Calculated properties

| crystal | symmetry | case | functional | remark | result |
|---|---|---|---|---|---|
| an O vacancy with added H near the interface of orthorhombic HfO2(100) on amorphous SiO2 | - | 0.7 Å into the orthorhombic HfO2 from interface 1 | DFT (r2SCAN) | one site in one model; the same calculation in HSE06 missed its lab check | transition level above valence band of orthorhombic HfO2 (+1/-1) 4.73 eV |
| cubic InP | F-43m | H_i-Se_P pair, charge 0, C3v symmetry, local vibrational mode: the 2nd highest of 2 found about its light atoms, a bend or wag of H across its bond to In, 2-fold degenerate | DFT (r2SCAN) | - | share of the mode's kinetic energy (on the defect's H) 0.97 |
| trigonal V2N | P-31m | palladium diffusing by the vacancy mechanism, on the V sublattice, in a pair with one V vacancy | RPBE on r2SCAN geometries | not checked against measurements | solute-vacancy binding energy (positive if they attract) 0.40 eV |
| extra tungsten atom in a bond-switched, ordinary-density glassy SiO2 model | - | net charge +3, Fermi energy at midgap, cell average over ground-state sites | DD-PBE0 on r2SCAN geometries | not checked against measurements; the glass is a bond-switching model | solution energy (against a free W atom) 0.15 eV |
| B4 ZnO | - | N_i, q = +1, 2 unpaired e⁻, directional avg., excl. free-carrier scattering | PBEsol (partly with r2SCAN force constants) + T-matrix and Boltzmann transport | the same calculation in r2SCAN missed its lab check on dopants that give free carriers; the defect's scattering is probably a little low; leaves out scattering by the defect's spin or reorientation; from a small supercell, whose images affect the defect strongly | threshold defect concentration (lowering the lattice thermal conductivity at 300 K by 10%) 3e+19 cm⁻³; threshold defect concentration (lowering the lattice thermal conductivity at 300 K by 50%) 4.9e+20 cm⁻³ |
| a-Ga-Zn-O (cation ratio Ga:Zn = 1:1) | - | O atom (bonded to 2 Ga and 2 Zn; 3.16 Å from the defect) at an O vacancy holding two H (charge +2; as one H on metal and a hydroxyl; the missing O was bonded to 2 Ga and 1 Zn; nearest metals Ga at 1.5 Å, Zn at 2.4 Å, Ga at 2.5 Å, Zn at 3.1 Å and Zn at 3.3 Å) | DFT (r2SCAN) | such values missed their lab check; a learned potential made the glass | quadrupole coupling C_Q of ¹⁷O -2.84 MHz; field-gradient asymmetry η 0.28 |
| a-Ga-Zn-O (cation ratio Ga:Zn = 1:2) | - | O atom (bonded to 3 Ga; 2.61 Å from the defect) at interstitial H (charge -1; as H on metal; nearest metals Zn at 1.7 Å, Ga at 1.7 Å, Zn at 2.7 Å, Zn at 3.0 Å and Zn at 3.1 Å) | DFT (r2SCAN) | such values missed their lab check; a learned potential made the glass; usually not the lowest form at this charge | quadrupole coupling C_Q of ¹⁷O 5.20 MHz; field-gradient asymmetry η 0.69 |
| hexagonal Os | P63/mmc | under (0001)[2-1-10] shear, all other stress components relaxed | DFT (r2SCAN) | - | lowest phonon frequency (over a small supercell's wavevectors without the translations, negative if imaginary, at 7% shear strain) 1.92 THz |
| amorphous Ta2O5 surface at a coverage of 4.7 OH per nm² | - | C atom (in C7H12NOZr; bonded to H, 2 C and Zr; one of 5 alike) of the adsorbed product of the step O-Zr(C5H5)(NMe2)2* + H2O → O-Zr(C5H5)(NMe2)(OH)* + HNMe2 (earlier: ZrCp(NMe2)3 binds at O-H and loses NMe2 as HNMe2), coverage 0.79 × 10¹⁴ cm⁻² | PBEsol ΔSCF on r2SCAN+rVV10 geometries | not checked against measurements; one small patch, and a learned potential made the glass; the surface is metastable, as it has a lower form; the product may have lower forms | core-level C 1s binding-energy shift (relative to C bonded to H, 2 C and Zr in gaseous ZrCp(NMe2)3) -0.10 eV |
| first transition state in the aqueous cleavage of the Ge-O bond of Ge(OH)3-OSiH3 (a cluster model of SiGe's oxide) by acid hydrolysis with H3O⁺ | - | 6 further explicit waters, etchant at 1 mol/L, associative path; at this point: Ge-O forms | ωB97M-V/SMD//B3LYP-D4 | - | Ge-O Wiberg bond order (bond to the leaving group) 0.71; intrinsic atomic orbital charge on the central Ge 1.77 e; intrinsic atomic orbital charge on the leaving O -0.97 e; Ge-O Wiberg bond order (forming bond) 0.08 |
| zinc-blende GaP | - | Hg_Ga, charge 0, spin 1/2, about Cs symmetry, nucleus: Ga with 4 P at 2.34 to 2.37 Å, 2.34 Å from the atom with the most spin, mean of 2 alike | DD-PBE0 on HSE06 geometries | probably depends on the cell's size; sensitive to the k-mesh | net spin on the atom (in its Voronoi cell) 0.004 electrons |
| C interstitial near the 4H-SiC(11-20)/nitrided SiO2 interface | - | 0.9 Å into the amorphous SiO2 from interface 2, bonded to 1 N at charge +2, bonded to 1 H + 1 O + 2 Si at charge -2, Fermi level at the VBM of 4H-SiC, against graphite | HISS | one site in one model; includes a wider rearrangement of the stack; the defect moves or rebonds away from this site; not checked against measurements | formation energy (charge -2) 11.97 eV |
| cubic BN | - | V_B-O_N pair, charge +1, spin 3/2, about C3v symmetry, nucleus: B with 4 N at 1.56 Å, 3.82 Å from the atom with the most spin, mean of 6 alike | hybrid DFT (HSE06) | a state with opposed spins is lower; not HSE06's ground state; in a test radical the isotropic part was over 25% off the all-electron value | principal ¹¹B hyperfine value (smallest in size) 0.35 MHz; principal ¹¹B hyperfine value (middle in size) 0.41 MHz; principal ¹¹B hyperfine value (largest in size) 1.54 MHz; core-polarization part of the isotropic ¹¹B hyperfine coupling -0.18 MHz |
| a Ge dangling bond (backed by two Ge and one O) with Al in place of the Ge near the interface of GeO2 on Ge(001) | - | 0.8 Å into the Ge from interface 1 | hybrid DFT (HSE06) | one site in one model; the defect moves or rebonds away from this site; this method missed its lab check | isotropic Ge-73 hyperfine coupling of the atom with the most spin (charge state -1) -8.6 MHz |
| alpha-quartz SiO2 | P3221 | Zr on Si's site next to interstitial O, charge +1, spin 1/2, about C1 symmetry, nucleus: Si with 4 O at 1.60 to 1.63 Å, 4.16 Å from the atom with the most spin | r2SCAN on HSE06 geometries | the isotropic part lacks core polarization | isotropic ²⁹Si hyperfine coupling a -0.21 MHz; axial ²⁹Si hyperfine coupling b (A∥ = a + 2b) -0.23 MHz |
| hexagonal Ti5Si3 | P63/mcm | Mn5Si3 prototype, fully relaxed shear in the (01-10)[0001] slip system | DFT (r2SCAN) | - | volume change (at 1.4% shear strain) 0.0 %; volume change (at 3.5% shear strain) 0.1 %; volume change (at 7% shear strain) 0.2 %; volume change (at 10.5% shear strain) 0.5 %; volume change (at 14% shear strain) 0.9 %; volume change (at 17.5% shear strain) 1.5 % |
| anatase TiO2(001) hydroxylated to 4.7 terminal OH groups/nm² | - | C atom (in C8H25HfN4; bonded to 3 H and N; one of 8 alike) of reacted Hf(NMe2)4 (turned into C8H25HfN4 (with H from the slab, on O and Ti)), coverage 0.78 × 10¹⁴ cm⁻² | HSE06 ΔSCF on r2SCAN+rVV10 geometries | not checked against measurements; the real surface's full reconstruction is left out; other products may be lower | core-level C 1s binding-energy shift (relative to C bonded to 3 H and N in gaseous Hf(NMe2)4, a mean over 8 such atoms) -0.24 eV |
| fluorinated m-HfO2(-111) with 18.3 F/nm² | - | reaction Hf* + 4 F* + Hdmae(g) → Hf vacancy + HfF3(dmae)(g) + HF(g) (dmae = 2-dimethylaminoethoxide) at a top Hf atom (originally bonded to 6 F; already out on the surface, 6.3 Å from its lattice site), 1.31 nm² cell of a rebuilt version of the surface | HSE06-D3(BJ)//r2SCAN+rVV10 | r2SCAN+rVV10 missed its lab check on which materials etch; the surface has many rebuilt forms, and lower ones may exist; the surface is metastable, as it has a lower form | overall reaction energy per atom removed 2.17 eV |
| Si2H6* dissociation into SiH3SiH2* and H* on the Si-terminated (112) surface of tetragonal MoSi2 with 5.6 preadsorbed I atoms per nm² | - | A = 1.24 nm² | harmonic transition-state theory on rev-vdW-DF2 | this method missed its lab check on clean surfaces' barriers; the surface itself rearranges; the layer rearranges into a higher form than its reference, and a lower one may exist; the barrier may be far too high, as the path may not begin at the reactant's lowest pose; the search may have missed a lower arrangement of the layer | log10 of the backward rate constant in s⁻¹ (300 °C, per site at unit coverages) 5.6 |
| dissociation of adsorbed SiHBr2 to adsorbed SiBr2 and H on Sc/Si-terminated ScSi(010) (unit cell with c < a < b) | - | - | optB88-vdW//rev-vdW-DF2 | not checked against measurements; an adsorbate has partly split | reaction energy (each species adsorbed separately) -0.35 eV |
| monoclinic Al8Mo3 | C2/m | V_Al-O_i pair, V_Al(4i) whose nearest Al neighbor lies at 2.68 Å, β = 101° | PBEsol + defect scattering theory | not checked against measurements; only the initial slope, as a whole at.% may add far less; may not be converged with the cell's size; may not be converged with the k-points | residual resistivity in the dilute limit (averaged over directions) 4380 μΩ cm per at.% |
| 3C-SiC | F-43m | Rh on Si's site, 3C polytype, charge -1, spin 1, about Cs symmetry, nucleus: C with 4 Si at 1.88 to 1.90 Å, 4.76 Å from the atom with the most spin, mean of 4 alike, the higher in isotropic coupling's size of 2 such | r2SCAN on HSE06 geometries | the ground state is unsure | net spin on the atom (in its Voronoi cell) 0.009 electrons |
| a-In-Ga-O (cation ratio In:Ga = 1:2) | - | O atom (bonded to 3 Ga; 2.37 Å from the defect) at an O vacancy holding one H (charge +1; as H on metal; the missing O was bonded to 3 Ga; nearest metals Ga at 1.9 Å, Ga at 2.3 Å, Ga at 2.7 Å, Ga at 2.9 Å and Ga at 2.9 Å) | LAK on r2SCAN geometries | such values missed their lab check; a learned potential made the glass | quadrupole coupling C_Q of ¹⁷O 6.50 MHz |
| hexagonal GaN | P63mc | (10-10) cleavage through a layer of substitutional B on Ga sites, B4 structure, planar density of boron atoms 1.51/nm², equivalent to 1 in 4 primitive cells of the plane, zero net cell charge, atomic layers 1.84 Å apart at the cleavage plane, each half ending in Ga and N | HSE06 on r2SCAN geometries | not checked against measurements | change in the relaxed work of separation per B atom (its segregation energy from the crystal to the new surface, negative if it embrittles) -1.81 eV; relative change in the relaxed work of separation (from the pure crystal's) -12.2 %; relaxed work of separation (both faces together) 3.14 J/m² |
| cubic Si | Fd-3m | interstitial Co at the full screw dislocation core, Burgers vector 1/2⟨110⟩, line along ⟨110⟩, core structure: glide set, reconstructed with a double period, one defect per 15.4 Å of line | DFT (r2SCAN) | - | distance from Co to its nearest atom (at the core, charge +1) 2.35 Å; Löwdin charge of Co (at the core, charge +1) 0.76 e; Hirshfeld moment of Co (at the core, charge +1) 1.60 μB; distance of its best site from the core's centre (charge +1) 5.3 Å; excess Voronoi volume of its best site in the clean core (charge +1) -0.7 % |
| cubic RuSi | Pm-3m | tensile loading in the [210] direction, uniaxial stress state | DFT (r2SCAN) | past the first instability in r2SCAN | true tensile stress (at 21.2% tensile strain) 29.1 GPa; true tensile stress (at 22.5% tensile strain) 27.5 GPa |
| amorphous ZrO2 on amorphous SiO2 | - | Si atom (bonded to 4 O at 1.59 to 1.71 Å; 2.1 Å from the defect's centre; 1.6 Å into the amorphous SiO2 from the interface) at an O vacancy (charge +2; 0.3 Å into the amorphous ZrO2 from the interface) in a stack | r2SCAN ΔSCF on HSE06 geometries | atoms' shifts narrowly missed their lab check; one small model of the interface; includes a wider rearrangement of the stack; atoms move off their sites; the frozen core made Si's shifts 12% too large in test molecules | core-level Si 2p binding-energy shift (relative to the same atom without the defect) 1.79 eV |
| MgF2(110) | - | ligand transfer F* + SiHCl(CH3)2 → H* + SiFCl(CH3)2, which hands H to a top Mg atom (originally bonded to 5 F), 1.58 nm² cell | rev-vdW-DF2//r2SCAN+rVV10 | r2SCAN+rVV10 missed its lab check on barriers; a lower path may exist; the barrier may be largely the molecule's release from another site | activation barrier (from the adsorbed state) 1.61 eV; transition-state energy (relative to the separated reactants) 0.74 eV; reverse barrier (from the adsorbed products) 0.02 eV |
| 2H-WSe2 | - | V_W-P_Se pair, 2H polytype, at the measured lattice, charge -2, C1 but nearly Cs symmetry | RPBE | the ground state's spin is unsure; may depend on the cell's size and k-points | bond length P-Se (at the defect) 2.325 Å |
| adsorbate-free monoclinic ZrO2(001) surface | - | ordered monolayer of the carboxylic acid C13H26O2 (R-COOH → RCOO* + H*, R = dodecyl, H* on a surface anion), molecular coverage 3.73 nm⁻², 1 per periodic cell | r2SCAN+rVV10 on rev-vdW-DF2 geometries | this kind of calculation missed its lab check; such changes were mostly too negative; the surface may rebuild to a lower form; includes a rearrangement of the surface | change in work function on coating (the step in the vacuum level, with no band bending) -1.51 eV |
| the gas-phase ligand exchange HfH2I2 + BH3 → HfH3I + BH2I | - | - | ωB97X-D3(BJ) | - | reaction entropy at 298 K and 1 bar 13.5 J/(mol K); zero-point contribution to the reaction enthalpy -3.1 kJ/mol |
| Gd-doped tetragonal (P42/nmc) Hf0.75Zr0.25O2 with Gd on 6.25% of cation sites and compensating vacancies on 1.56% of O sites | - | relaxed lattice parameters and positions (zero stress), one Hf23Zr7Gd2O63 SQS, no configurational averaging | hybrid DFT (HSE06) | not checked against measurements | mean optical permittivity 4.48 |